Simulation summary

Within HSEsol, Ru4Co4Au (I4/mmm) is found to have a mean density of states in a window of roughly ±0.4 eV centred on EF of 0.676 states/eV per atom and an alloy formation enthalpy from the I4/mmm parent compounds Ru₄Au₅ and Ru₄Co₅ of 462.8 meV atom⁻¹.

Ge1 Hf1 Mo1 (Pnma) was studied in DFT (PBEsol), where its mean density of states in a window of roughly ±0.4 eV centred on EF equals 0.465 states/eV per atom.

Within DFT (r2SCAN), the point defect Cu_Mn in Hf2 Mn1 Rh1 (P4/mmm) (substitution level 1/8) is found to have a mean density of states in a window of roughly ±0.4 eV centred on EF of 0.423 states/eV per atom.

Within hybrid DFT (HSE06), the point defect Ca_Cu (site 1 of 2) in famatinite-type Cu₃AsSe₄ (substitution level 1/12) is found to have a mean density of states in a window of roughly ±0.4 eV centred on EF of 0.142 states/eV per atom.

Within hybrid DFT (HSE06), the point defect Pt_Ga⁰ (site 1 of 3) in Ga4 Ir3 Pt1 Sr2 (P-4m2) (30-atom simulation cell) is found to have a mean density of states in a window of roughly ±0.4 eV centred on EF of 0.300 states/eV per atom.

C1 Co1 La2 Mg1 (P4/mmm) was studied in AM05, where its mean density of states in a window of roughly ±0.4 eV centred on EF equals 0.699 states/eV per atom.

The point defect Hf_Sc in Cu4 Rh1 Sc1 (F-43m) (substitution level 1/4) was studied in WC, where its mean density of states in a window of roughly ±0.4 eV centred on EF equals 0.626 states/eV per atom.

In substituting for Si (site 3 of 3) in Nb5Si3 (Fmmm) (1 in 12) was studied in hybrid DFT (HSE06), where its mean density of states in a window of roughly ±0.4 eV centred on EF equals 0.296 states/eV per atom.

Within LAK, the point defect Inᵢ⁰ in Ga1 In2 Te3 (P-3m1) (24-atom simulation cell) is found to have a mean density of states in a window of roughly ±0.4 eV centred on EF of 0.388 states/eV per atom.

The point defect v_V⁰ (site 2 of 4) in Ru1 V15 (Pm-3m) (32-atom simulation cell) was studied in hybrid DFT (HSE06), where its mean density of states in a window of roughly ±0.4 eV centred on EF equals 1.033 states/eV per atom.

Pd2 Pt1 Sc5 (Fmmm) was studied in SOGGA11, where its mean density of states in a window of roughly ±0.4 eV centred on EF equals 1.098 states/eV per atom.

Within SOGGA, Ni substituting for Rh in MnRh (Pm-3m) (1 in 16) is found to have a mean density of states in a window of roughly ±0.4 eV centred on EF of 0.768 states/eV per atom, a spin polarisation near the Fermi level of 63.91 %, a net spin magnetisation per cell of 65.56 Bohr magnetons and a max. atomic spin moment ms of 3.428 Bohr magnetons.

Within rev-vdW-DF2, La2 Pd3 Zn6 (P31m) is found to have a mean density of states in a window of roughly ±0.4 eV centred on EF of 0.498 states/eV per atom.

Within HISS, the point defect Pb_In in In2 O1 Sc6 (Fm-3m) (substitution level 1/8) is found to have a mean density of states in a window of roughly ±0.4 eV centred on EF of 0.867 states/eV per atom.

Within r²SCAN+rVV10, the point defect V_Fe⁰ (next to 4 Fe and 8 Ni) in Fe3 Ni4 Pt1 (I4/mmm) (32-atom simulation cell) is found to have a mean density of states in a window of roughly ±0.4 eV centred on EF of 0.550 states/eV per atom, a spin polarisation near the Fermi level of -48.60 %, a net spin magnetisation per cell of 46.98 Bohr magnetons and a max. atomic spin moment ms of 3.251 Bohr magnetons.

In5 La1 Rh6 (Cmmm) was studied in HISS, where its mean density of states in a window of roughly ±0.4 eV centred on EF equals 0.254 states/eV per atom.

The point defect Br_Te (12-fold site) in keithconnite (Pd₂₀Te₇) (substitution level 1/14) was studied in vdW-DF2, where its mean density of states in a window of roughly ±0.4 eV centred on EF equals 0.458 states/eV per atom.

Within r²SCAN+D3(BJ)-ATM, the point defect Oᵢ⁰ in In1 S1 Ti2 (R3m) (28-atom simulation cell) is found to have a mean density of states in a window of roughly ±0.4 eV centred on EF of 0.639 states/eV per atom.

The point defect Cr_Ni in B2 nickel monoaluminide (12.5% Cr doping) was studied in DFT (PBEsol), where its mean density of states in a window of roughly ±0.4 eV centred on EF equals 0.446 states/eV per atom, its spin polarisation near the Fermi level equals -7.05 %, its net spin magnetisation per cell equals 0.814 Bohr magnetons and its max. atomic spin moment ms equals 0.774 Bohr magnetons.

W substituting for V in VCrB2 (Amm2) (1 in 7) was studied in hybrid DFT (HSE06), where its mean density of states in a window of roughly ±0.4 eV centred on EF equals 0.356 states/eV per atom.

Co4 Ir4 Rh1 Ti3 (P2/m) was studied in DFT (PBEsol) (remark: doubtful: two programs disagree under PBEsol), where its mean density of states in a window of roughly ±0.4 eV centred on EF equals 1.031 states/eV per atom, its spin polarisation near the Fermi level equals -1.93 % and its max. atomic spin moment ms equals 0.168 Bohr magnetons.

Within DFT (r2SCAN), ordered CaAg₂Sn₁.₅Ge₀.₅ (Amm2) is found to have a mean density of states in a window of roughly ±0.4 eV centred on EF of 0.344 states/eV per atom and an alloy formation enthalpy from the I4/mmm parent compounds CaAg₂Ge₂ and CaAg₂Sn₂ of 5.359 meV atom⁻¹.

Within hybrid DFT (HSE06), the point defect Al_Ga in Ga1 La1 Pd1 (P-6m2) (substitution level 1/12) is found to have a mean density of states in a window of roughly ±0.4 eV centred on EF of 0.620 states/eV per atom.

Within DFT (r2SCAN), Cu4ZnHgSn2Se4Te4 (Amm2) is found to have a mean density of states in a window of roughly ±0.4 eV centred on EF of 0.158 states/eV per atom and an alloy formation enthalpy from the Fmm2 parent compounds Cu₂HgSnSe₂Te₂ and Cu₂ZnSnSe₂Te₂ of 3.822 meV atom⁻¹.